First-principles data

Calculations on the reaction O-[C3H9Si]* + TiI4 → O-TiI3* + [C3H9Si]I at a full inhibitor layer of (dimethylamino)trimethylsilane (bound by SiMe3(NMe2) + H* → SiC3H9* + C2H7N; 2.8 per nm²), less one molecule per cell, on a-SiO2 with an OH site density of 4.1 sites/nm² (in-plane cell area 1.45 nm²) with r2SCAN+rVV10 (remark: one patch of a glass that a learned potential made; the slab has a lower form) yield a reacting Si-I distance at the transition state of 3.95 Å, a reacting Ti-O distance at the transition state of 1.96 Å, a reacting Si-O distance at the transition state of 2.81 Å and a reacting Ti-I distance at the transition state of 2.70 Å.